DFT results

In2PSb (P-4m2), +3.6% shear strain between [100] and [001]
functional: PET-OMat-S (machine-learned potential)
elastic strain energy: 3.933 meV/atom
shear stress τ: 1.073 GPa

2H-SnS2 (P-3m1), -2.4% biaxial strain in the (0001) plane, other dimensions held
functional: PBE+D3
elastic strain energy: 14.52 meV/atom
average in-plane stress (tensile positive): -4.143 GPa

RuNiGe4 (R-3m), +2% biaxial strain in the (10-10) plane
functional: PET-OMAD-S (machine-learned potential)
elastic strain energy: 3.917 meV/atom
average in-plane stress (tensile positive): 1.979 GPa

Na3Li3Cl4I2 (P2/m), -3% biaxial strain in the (100) plane
functional: PET-MAD-S 1.6+D3(BJ) (machine-learned potential)
elastic strain energy: 7.330 meV/atom
average in-plane stress (tensile positive): -1.869 GPa

Mo2SeTe3 (P3m1), -0.75% biaxial strain in the (0001) plane
functional: PET-OMAD-S+D3(BJ) (machine-learned potential)
elastic strain energy: 1.429 meV/atom
average in-plane stress (tensile positive): -1.423 GPa

Ca4PdO6 (R-3c), -2.4% biaxial strain in the (0001) plane
functional: PET-MAD-S 1.6 (machine-learned potential)
elastic strain energy: 10.25 meV/atom
average in-plane stress (tensile positive): -5.630 GPa

α-trisilicon tetranitride, -0.5% [11-20] uniaxial strain
functional: DFT (PBEsol)
elastic strain energy: 0.292 meV/atom
uniaxial normal stress (compression negative): -1.671 GPa

Hf5GaSn3 (P6_3/mcm), -1% [1-100] uniaxial strain
functional: MACE-MPA-0 (machine-learned potential)
elastic strain energy: 1.324 meV/atom
uniaxial normal stress (compression negative): -2.055 GPa